| Formula | Symmetry | Case | Method | Remark | Result |
|---|---|---|---|---|---|
| Ba-Sr-Ca compound BaSr$_{8}$Ca$_{4}$ | I4/m | (100) facet, 14.8 Å thin film | HSE03 | - | density of states within about 0.2 eV of the Fermi level 1.216 states/eV per atom |
| lanthanum scandium phosphide LaScP | I4/mmm | (100) facet, 4.2 Å thin film | hybrid DFT (HSE06) | - | density of states within about 0.2 eV of the Fermi level 1.067 states/eV per atom |
| Nb-Au compound Nb$_{4}$Au | C2/m | (001) facet, 16.2 Å thin film | DFT-LDA | - | density of states within about 0.2 eV of the Fermi level 0.989 states/eV per atom |
| barium tantalum arsenide Ba$_{2}$TaAs$_{3}$ | Cmcm | (100) facet, 19.2 Å thin film | DFT (PBEsol) | doubtful | density of states within about 0.2 eV of the Fermi level 0.299 states/eV per atom |
| 4H-Ag | P6$_{3}$/mmc | (11$\bar{2}$0) facet, 5.7 Å thin film | r²SCAN+D3(BJ) | doubtful | density of states within about 0.2 eV of the Fermi level 0.432 states/eV per atom |
| Fe-Ir compound Fe$_{4}$Ir | I4/m | (110) facet, 9.1 Å thin film | hybrid DFT (HSE06) | - | density of states within about 0.2 eV of the Fermi level 0.309 states/eV per atom; spin polarisation near the Fermi level -29.68 %; largest spin moment on one atom 3.368 μB |
| Co-Pd-Ni compound Co$_{2}$PdNi$_{2}$ | - | (10$\bar{1}$1) surface slab, ca. 9 Å thick, in the ordered crystal's own setting | DFT (r2SCAN) | - | density of states within about 0.2 eV of the Fermi level 1.030 states/eV per atom; spin polarisation near the Fermi level -69.70 %; largest spin moment on one atom 2.031 μB |
| Lu-Pd-Al compound LuPdAl | P$\bar{6}$2m | - | DFT (r2SCAN) | doubtful | density of states within about 0.2 eV of the Fermi level 0.575 states/eV per atom |
| yttrium copper phosphide YCuP | I4$_{1}$md | (110) facet, 4.1 Å thin film | mTASK | - | density of states within about 0.2 eV of the Fermi level 0.442 states/eV per atom |
| fcc Co | - | (111) facet, 10.0 Å thin film | DFT (r2SCAN) | - | density of states within about 0.2 eV of the Fermi level 0.703 states/eV per atom; spin polarisation near the Fermi level -61.61 %; largest spin moment on one atom 2.019 μB; orbital moment of the most magnetic element 0.074 μB |
| ordered Ba$_{0.5}$Sr$_{0.5}$F | R$\bar{3}$m | (11$\bar{2}$0) facet, 6.6 Å thin film | DFT (PBEsol) | - | density of states within about 0.2 eV of the Fermi level 0.341 states/eV per atom |
| scandium indium oxide ScInO | R$\bar{3}$m | (10$\bar{1}$1) facet, 11.8 Å thin film | DFT (PBEsol) | doubtful | density of states within about 0.2 eV of the Fermi level 0.283 states/eV per atom |